crystal & case & theory & remark & length of the shortest platinum–platinum bond [angstrom] & upper end of the Pt–Pt bond-length range [angstrom] & Pt–N bond length to the adsorbate [angstrom] \\
\hline
clean Pt(111) surface & surface Pt atom (bonded to 9 Pt, and to N of the adsorbate; 0.2 Å above the adsorbate-free surface's top heavy atom; one of 2 alike) beside the adsorbed product of the step SiMe3(NMe2) → SiMe3* + NMe2*, surface coverage 0.94 nm⁻² & r2SCAN+rVV10 & the program warned about the relaxation's electronic state; the product may have lower forms & 2.76 & 2.97 & 2.13 \\